First-principles data

W(110) with half a monolayer of O adsorbed at three-fold hollows in a (2×1) pattern, F atom (in F5Mo; bonded to Mo; F-Mo 1.85 Å; one of 2 alike) of reacted MoF6 (split into F5Mo (on O and W) and F (on W)), coverage = 0.88/nm2; r2SCAN ΔSCF on r2SCAN+rVV10 geometries (remark: its lab check passed, but had no case like this; other products may be lower); F 1s binding energy (referenced to the Fermi level, calibrated to one measured line): 683.68 eV
free-standing ZrO2 slab (parent phase: polar orthorhombic Pca21, orientation: (001), cation layers: 6), P along c, 1×2 supercell, 2 × (OH⁻ on the P+ face, H⁺ on the P− face), 1 Ta_Zr and 1 N_O per 53 Å² cell, dopants in the surface cation layer of the P+ face; one-shot HSE06 on r2SCAN+rVV10 orbitals and geometries (remark: not checked against measurements; includes a lasting rearrangement of the host); ΔE_sol for host + monoclinic TaON → doped host + monoclinic ZrO2: -0.638 eV per Ta
germanium (Ge), nearest-neighbor V_Ge–Bi_Ge pair, at the measured lattice, charge 0, spin 1/2, about Cs symmetry, nucleus: Bi with 3 Ge at 2.76 to 2.77 Å, part of the defect, 3.28 Å from the atom with the most spin; r2SCAN on HSE06 geometries (remark: probably depends on the cell's size; sensitive to the k-mesh; rough, as it's sensitive to the k-mesh; the isotropic part lacks core polarization); Fermi contact hyperfine coupling of ²⁰⁹Bi: 176 MHz; b for ²⁰⁹Bi (A∥ = a + 2b): 14.1 MHz
rearranged form of bare β-Si3N4(0001), one impact of a neutral 25 eV Cl atom, incident along the normal, aimed at a point 0.1 Å from the highest Si atom, on a line that passes 0.10 Å from Si 0.6 Å below the top and 1.66 Å from N at the top, slab at 0 K; RPBE molecular dynamics (remark: not checked against measurements; one trajectory, not a mean); relaxed depth of the retained Cl below the topmost host atom (negative if above): -2.3 Å; broken-bond count in the slab among the atoms that remain, after relaxation: 4; newly formed bond count in the slab among the atoms that remain, after relaxation: 2
rhombohedral antimony(III) telluride (R-3m), Be_Sb defect; r2SCAN+rVV10 with HSE06 band edges (remark: this method missed its lab check); maximum stable charge state, q_max: 0.00 e; minimum stable charge q_min: -1 e
gaseous BMe3(SMe2), name: (dimethyl sulfide)trimethylboron; ωB97M-V without VV10//ωB97X-D3(BJ); electric dipole moment: 4.06 D
beta-Ga2O3 (C2/m), Mg on Ga's site next to S on O's site, in its lowest form at each charge; DD-r2SCAN (remark: the pair may not be bound; not checked against measurements); minimum eigenvalue of the elastic dipole tensor P(q = -1), electron chemical potential at the VBM (positive for a defect that expands the host): 13.5 eV; middle eigenvalue of the elastic dipole tensor, charge state -1, EF at the valence band maximum (positive for lattice expansion): 17.0 eV; maximum principal elastic dipole, charge -1, EF − E_VBM = 0 (positive for expansion): 22.5 eV
gallium(III) nitride (GaN), nearest-neighbor V_N–Be_Ga pair, total magnetic moment 1 μB for q = +1 and 0 μB for q = 0; DD-r2SCAN + one-dimensional multiphonon theory with HSE06 coupling (remark: one charge is never the lowest (negative U); from an extrapolated curve; other routes probably dominate; such values missed their lab check badly, and real capture can be far faster); direct nonradiative multiphonon hole capture cross section at T = 300 K, initial charge state 0: 4.5e-17 cm²